According to r2SCAN + SOC, Na6WP4 (space group P63mc) (remark: The undoped crystal's own electrons and holes change the coefficient by 10 μV/K or more up to 10¹⁸ per cm³ at 900 K, and the second set's often at heavier doping and lower temperature too. Those values hang on the gap, and on giving electrons and holes the same relaxation time. r2SCAN usually makes a gap too narrow. HSE06 gives these bands a gap of 1.80 eV) has a undoped Seebeck coefficient (900 K) of -79 μV/K.

At the HSE06 + SOC level, BaAl2As2 (space group P21/c) shows a undoped Seebeck coefficient (best conducting, 900 K) of -232 μV/K, a undoped Seebeck coefficient (second, 900 K) of -155 μV/K and a undoped Seebeck coefficient (third, 900 K) of -74 μV/K.

According to r2SCAN + SOC, YPdAs (space group Pnma) (remark: The undoped crystal's own electrons and holes change the coefficient by 10 μV/K or more up to 10¹⁹ per cm³ at 300 K, up to 10²⁰ at 600 K and up to 10²⁰ at 900 K, and the second set's often at heavier doping and lower temperature too. Those values, of which some even have their sign reversed, hang on the gap, and on giving electrons and holes the same relaxation time. r2SCAN can close a real gap. HSE06 gives these bands a gap of 0.02 eV) has a undoped Seebeck coefficient (300 K) of 7 μV/K, a undoped Seebeck coefficient (600 K) of -9 μV/K and a undoped Seebeck coefficient (900 K) of -19 μV/K.

At the r2SCAN + SOC level, Cu3Ta7O19 (space group P63/m) (remark: The undoped crystal's own electrons and holes change the coefficient by 10 μV/K or more up to 10¹⁸ per cm³ at 900 K, and the second set's often at heavier doping and lower temperature too. Those values hang on the gap, and on giving electrons and holes the same relaxation time. r2SCAN usually makes a gap too narrow. In the DFT code and without spin-orbit coupling, HSE06 gives these bands a gap of 2.45 eV) shows a undoped Seebeck coefficient (900 K) of -626 μV/K.

According to r2SCAN + SOC, Y3SbO3 (space group C2/m) (remark: The undoped crystal's own electrons and holes change the coefficient by 10 μV/K or more up to 10¹⁸ per cm³ at 600 K and up to 10¹⁹ at 900 K, and the second set's often at heavier doping and lower temperature too. Those values hang on the gap, and on giving electrons and holes the same relaxation time. r2SCAN usually makes a gap too narrow. HSE06 gives these bands a gap of 0.95 eV) has a undoped Seebeck coefficient (best conducting, 600 K) of 620 μV/K, a undoped Seebeck coefficient (best conducting, 900 K) of 444 μV/K, a undoped Seebeck coefficient (second, 600 K) of -178 μV/K, a undoped Seebeck coefficient (second, 900 K) of -163 μV/K, a undoped Seebeck coefficient (third, 600 K) of -74 μV/K and a undoped Seebeck coefficient (third, 900 K) of -119 μV/K.

At the r2SCAN + SOC level, Sr2HfS4 (space group Pbam) shows a undoped Seebeck coefficient (a, 900 K) of 208 μV/K, a undoped Seebeck coefficient (b, 900 K) of 876 μV/K and a undoped Seebeck coefficient (c, 900 K) of -686 μV/K.

According to HSE06 + SOC, Sr3Zn2P4 (space group C2/m) has a undoped Seebeck coefficient (300 K) of 28 μV/K, a undoped Seebeck coefficient (600 K) of 15 μV/K and a undoped Seebeck coefficient (900 K) of 5 μV/K.

According to r2SCAN + SOC, α-Na2PtO3 has a undoped Seebeck coefficient (best conducting, 900 K) of -238 μV/K, a undoped Seebeck coefficient (second, 900 K) of -50 μV/K and a undoped Seebeck coefficient (third, 900 K) of -932 μV/K.

According to HSE06 + SOC, Au2HfTe3 (space group C2/m) has a undoped Seebeck coefficient (best conducting, 600 K) of -123 μV/K, a undoped Seebeck coefficient (best conducting, 900 K) of -65 μV/K, a undoped Seebeck coefficient (second, 600 K) of 45 μV/K, a undoped Seebeck coefficient (second, 900 K) of -28 μV/K, a undoped Seebeck coefficient (third, 600 K) of -138 μV/K and a undoped Seebeck coefficient (third, 900 K) of -106 μV/K.

According to HSE06 + SOC, Au3P11 (space group Cm) has a undoped Seebeck coefficient (best conducting, 600 K) of 416 μV/K, a undoped Seebeck coefficient (best conducting, 900 K) of 298 μV/K, a undoped Seebeck coefficient (second, 600 K) of 128 μV/K, a undoped Seebeck coefficient (second, 900 K) of 105 μV/K, a undoped Seebeck coefficient (third, 600 K) of -166 μV/K and a undoped Seebeck coefficient (third, 900 K) of -77 μV/K.

At the r2SCAN + SOC level, Ca2GeS3 (space group Immm) shows a undoped Seebeck coefficient (900 K) of -406 μV/K.

According to HSE06 + SOC, Ba2AlTe4 (space group P21/m) has a undoped Seebeck coefficient (best conducting, 300 K) of 19 μV/K, a undoped Seebeck coefficient (best conducting, 600 K) of 1 μV/K, a undoped Seebeck coefficient (best conducting, 900 K) of 1 μV/K, a undoped Seebeck coefficient (second, 300 K) of 27 μV/K, a undoped Seebeck coefficient (second, 600 K) of 10 μV/K and a undoped Seebeck coefficient (second, 900 K) of 32 μV/K.